DFT results

BaCl₈Sr₃ in Pm-3m by PBEsol → formation energy -2.57 eV per atom
GeTiW in I4mm by SevenNet-l3i5 (machine-learned potential) → shear modulus (Hill average) 70.52 GPa, Young's modulus (Hill average) 189.3 GPa, elastic constant C11 248.8 GPa, elastic constant C12 179.0 GPa, elastic constant C13 154.8 GPa, elastic constant C33 333.7 GPa
zinc blende AlAs, under an applied pressure of 1 GPa by PBEsol → hole mass (harmonic mean over directions) 0.237 m_e
CuMgO₂ in P-4m2 by SCAN (remark: doubtful: it includes the strain energy of another functional's geometry) → formation energy -1.79 eV per atom
Al4As3P in P-43m by PBEsol → formation energy -0.46 eV per atom
antifluorite Li₂S in Fm-3m by r²SCAN → hole mass (harmonic mean over directions) 0.741 m_e
zinc blende CSi, applied [001]–[110] shear of +3.6% by PBE0 → theoretical smallest direct gap 6.217 eV [measured: unstrained CSi (cubic, F-43m): smallest direct gap 6.0 eV (300 K)]
IrF3 in R-3c by PBEsol → hole mass (harmonic mean over directions) 2.123 m_e, shear modulus (Hill average) 29.20 GPa, Young's modulus (Hill average) 76.09 GPa, elastic constant C11 95.91 GPa, elastic constant C12 33.38 GPa